Calculations on the gas-phase reaction Al(C2H5)Cl2 → Al(C2H5)Cl + Cl with a collision-limit estimate on ωB97M-V//PBE0-D3(BJ) with Lindemann falloff (remark: not checked against measurements) yield a lg(k_upper / s⁻¹) at 300 °C, 100 Pa of N2 of -28.7.
With a collision-limit estimate on CCSD(T)//PBE0-D3(BJ) with Lindemann falloff, we obtain for the gas-phase reaction CH3CHNC(CH3)NC(CH2)CH3 → CH3CHNCNC(CH2)CH3 + CH3 (remark: not checked against measurements) a lg(k_upper / s⁻¹) at 300 °C, 100 Pa of N2 of -12.1.
With a collision-limit estimate on ωB97M(2)//PBE0-D3(BJ) with Lindemann falloff, we obtain for the gas-phase reaction CH3NC(CH3)NCO → CH3NC(CH3)N + CO (remark: not checked against measurements; a species has a lower, rearranged form; the products need a change of spin) a lg(k_upper / s⁻¹) at 300 °C, 100 Pa of N2 of -9.4.
With a collision-limit estimate on PBE0-D3(BJ) with Lindemann falloff, we obtain for the gas-phase reaction CH3C(CH3)NC(CH3)O → CH3C(CH3)NCO + CH3 (remark: not checked against measurements) a lg(k_upper / s⁻¹) at 300 °C, 100 Pa of N2 of -7.2.
Calculations on the gas-phase reaction cyclo[C(CH2CH3)CH2CH2CH2CH2CH] → cyclo[C(CH2CH3)CH2CH2CH2CHCH] + H with a collision-limit estimate on ωB97M-V//PBE0-D3(BJ) with Lindemann falloff (remark: not checked against measurements) yield a lg(k_upper / s⁻¹) at 300 °C, 100 Pa of N2 of -14.6.
Calculations on the gas-phase reaction Si2Cl6 → SiCl2SiCl3 + Cl with a collision-limit estimate on CCSD(T)//PBE0-D3(BJ) with Lindemann falloff (remark: not checked against measurements) yield a lg(k_upper / s⁻¹) at 300 °C, 100 Pa of N2 of -22.4.
Calculations on the gas-phase reaction Cu(acac)2 → Cu(CH3C(O)CHCO)(acac) + CH3 (acac: acetylacetonate) with a collision-limit estimate on r2SCAN-D4//PBE0-D3(BJ) with Lindemann falloff (remark: not checked against measurements) yield a lg(k_upper / s⁻¹) at 300 °C, 100 Pa of N2 of -7.0.
With a collision-limit estimate on PBE0-D3(BJ) with Lindemann falloff, we obtain for the gas-phase reaction HfF3 → HfF2 + F (remark: not checked against measurements) a lg(k_upper / s⁻¹) at 300 °C, 100 Pa of N2 of -44.6.
With a collision-limit estimate on r2SCAN-D4//PBE0-D3(BJ) with Lindemann falloff, we obtain for the gas-phase reaction TiF4 → TiF3 + F (remark: not checked against measurements) a lg(k_upper / s⁻¹) at 300 °C, 100 Pa of N2 of -35.9.
Calculations on the gas-phase reaction Al(EtCp)Cl2 → AlCl2 + EtCp with a collision-limit estimate on ωB97M(2)//PBE0-D3(BJ) with Lindemann falloff (remark: not checked against measurements) yield a lg(k_upper / s⁻¹) at 300 °C, 100 Pa of N2 of -11.1.
Calculations on the gas-phase reaction CH3CN → CH2CN + H with a collision-limit estimate on r2SCAN-D4//PBE0-D3(BJ) with Lindemann falloff (remark: not checked against measurements) yield a lg(k_upper / s⁻¹) at 300 °C, 100 Pa of N2 of -19.0.
With a collision-limit estimate on ωB97M-V//PBE0-D3(BJ) with Lindemann falloff, we obtain for the gas-phase reaction Al(CH3CH(CH2)CH3)2(MeCp) → Al(CH3CH(CH2)CH3)2 + MeCp (remark: not checked against measurements) a lg(k_upper / s⁻¹) at 300 °C, 100 Pa of N2 of -11.2.
With a collision-limit estimate on ωB97M(2)//PBE0-D3(BJ) with Lindemann falloff, we obtain for the gas-phase reaction CH3CH(CH3)OH → CH3C(CH3)OH + H (remark: not checked against measurements) a lg(k_upper / s⁻¹) at 300 °C, 100 Pa of N2 of -18.7.
With a collision-limit estimate on ωB97M-V//PBE0-D3(BJ) with Lindemann falloff, we obtain for the gas-phase reaction AlH2(Me-amd) → AlH(Me-amd) + H (Me-amd: N,N'-dimethylacetamidinate) (remark: not checked against measurements) a lg(k_upper / s⁻¹) at 300 °C, 100 Pa of N2 of -17.2.
Calculations on the gas-phase reaction CH3N(CH3)CHCHN(CH3)CH3 → 2 CH3N(CH)CH3 with a collision-limit estimate on ωB97M-V//PBE0-D3(BJ) with Lindemann falloff (remark: not checked against measurements) yield a lg(k_upper / s⁻¹) at 300 °C, 100 Pa of N2 of -12.4.
Calculations on the gas-phase reaction TiCl3 → TiCl2 + Cl with a collision-limit estimate on ωB97M-V//PBE0-D3(BJ) with Lindemann falloff (remark: not checked against measurements) yield a lg(k_upper / s⁻¹) at 300 °C, 100 Pa of N2 of -24.8.
Calculations on the gas-phase reaction MoOCl3 → MoOCl2 + Cl with a collision-limit estimate on CCSD(T)//PBE0-D3(BJ) with Lindemann falloff (remark: not checked against measurements) yield a lg(k_upper / s⁻¹) at 300 °C, 100 Pa of N2 of -12.8.
Calculations on the gas-phase reaction HMe-amd → CH3NHC(CH3)N + CH3 (HMe-amd: N,N'-dimethylacetamidine) with a collision-limit estimate on PBE0-D3(BJ) with Lindemann falloff (remark: not checked against measurements) yield a lg(k_upper / s⁻¹) at 300 °C, 100 Pa of N2 of -9.8.
Calculations on the gas-phase reaction WH2Cp2 → WH2Cp + Cp with a collision-limit estimate on ωB97M(2)//PBE0-D3(BJ) with Lindemann falloff (remark: not checked against measurements; far from the other functionals; a ground state's spin is unsure; the products need a change of spin) yield a lg(k_upper / s⁻¹) at 300 °C, 100 Pa of N2 of -30.5.
Calculations on the gas-phase reaction CH3NH2 → CH3 + NH2 with a collision-limit estimate on ωB97M(2)//PBE0-D3(BJ) with Lindemann falloff (remark: not checked against measurements) yield a lg(k_upper / s⁻¹) at 300 °C, 100 Pa of N2 of -16.8.
Calculations on the gas-phase reaction cyclo[C(CH2CH3)CH2CH2CH2CH2CH] → cyclo[C(CH2)CH2CH2CH2CH2CH] + CH3 with a collision-limit estimate on ωB97M(2)//PBE0-D3(BJ) with Lindemann falloff (remark: not checked against measurements) yield a lg(k_upper / s⁻¹) at 300 °C, 100 Pa of N2 of -10.4.
With a collision-limit estimate on r2SCAN-D4//PBE0-D3(BJ) with Lindemann falloff, we obtain for the gas-phase reaction Rh(hfac)(CO)2 → Rh(CO)2 + hfac (hfac: hexafluoroacetylacetonate) (remark: not checked against measurements) a lg(k_upper / s⁻¹) at 300 °C, 100 Pa of N2 of -17.8.
With a collision-limit estimate on PBE0-D3(BJ) with Lindemann falloff, we obtain for the gas-phase reaction CH3C(O)CHO → CH3CO + HCO (remark: not checked against measurements) a lg(k_upper / s⁻¹) at 300 °C, 100 Pa of N2 of -8.8.
With a collision-limit estimate on r2SCAN-D4//PBE0-D3(BJ) with Lindemann falloff, we obtain for the gas-phase reaction Al(N(CH3)2)2Br → Al(N(CH3)2)(CH3N)Br + CH3 (remark: not checked against measurements) a lg(k_upper / s⁻¹) at 300 °C, 100 Pa of N2 of -9.7.
Calculations on the gas-phase reaction Cu(hfac)(cod) → Cu(cod) + hfac (cod: 1,5-cyclooctadiene, hfac: hexafluoroacetylacetonate) with a collision-limit estimate on PBE0-D3(BJ) with Lindemann falloff (remark: not checked against measurements) yield a lg(k_upper / s⁻¹) at 300 °C, 100 Pa of N2 of -23.0.
Calculations on the gas-phase reaction AlH2(iPr-amd) → AlH2(CH3) + CH3CH(CH3)NCNCH(CH3)CH3 (iPr-amd: N,N'-diisopropylacetamidinate) with transition-state theory on r2SCAN-D4//PBE0-D3(BJ) with Lindemann falloff (remark: the same calculation in ωB97M-V missed its lab check on main-group rates; the saddle lies below the separated products; a bond opens before this saddle, over an unknown barrier) yield a lg(k_upper / s⁻¹) at 300 °C, 100 Pa of N2 of -7.5.
With a collision-limit estimate on r2SCAN-D4//PBE0-D3(BJ) with Lindemann falloff, we obtain for the gas-phase reaction SiH2(CH3)2 → SiH2CH3 + CH3 (remark: not checked against measurements) a lg(k_upper / s⁻¹) at 300 °C, 100 Pa of N2 of -12.9.
Calculations on the gas-phase reaction Pt(PF3)4 → Pt(PF3)3 + PF3 with a collision-limit estimate on ωB97M(2)//PBE0-D3(BJ) with Lindemann falloff (remark: not checked against measurements) yield a lg(k_upper / s⁻¹) at 300 °C, 100 Pa of N2 of 6.6.
With a collision-limit estimate on r2SCAN-D4//PBE0-D3(BJ) with Lindemann falloff, we obtain for the gas-phase reaction SiH3CH3 → CH3 + SiH3 (remark: not checked against measurements) a lg(k_upper / s⁻¹) at 300 °C, 100 Pa of N2 of -13.6.
With a collision-limit estimate on ωB97M(2)//PBE0-D3(BJ) with Lindemann falloff, we obtain for the gas-phase reaction Ta(N(CH3)2)5 → Ta(N(CH3)2)4 + N(CH3)2 (remark: not checked against measurements) a lg(k_upper / s⁻¹) at 300 °C, 100 Pa of N2 of -5.9.
With a collision-limit estimate on ωB97M(2)//PBE0-D3(BJ) with Lindemann falloff, we obtain for the gas-phase reaction MoO2(acac)2 → MoO(acac)2 + O (acac: acetylacetonate) (remark: not checked against measurements; a ground state's spin is unsure; the products need a change of spin) a lg(k_upper / s⁻¹) at 300 °C, 100 Pa of N2 of -30.9.
With a collision-limit estimate on r2SCAN-D4//PBE0-D3(BJ) with Lindemann falloff, we obtain for the gas-phase reaction Si(CH3)3(N(CH3)2) → Si(CH3)3(N(CH2)(CH3)) + H (remark: not checked against measurements) a lg(k_upper / s⁻¹) at 300 °C, 100 Pa of N2 of -15.3.